DFT results

| Crystal | System | Theory | Remark | Energy relative to the polar orthorhombic Pca2_1 phase [meV per formula unit] |
|---|---|---|---|---|
| La/P-codoped Hf0.5Zr0.5O2 in the antipolar Pbca phase, 3.12 cation% La and 3.12 cation% P | fully relaxed, single Hf15Zr15LaPO64 SQS | DFT (LDA) | not checked against measurements | 7.1 |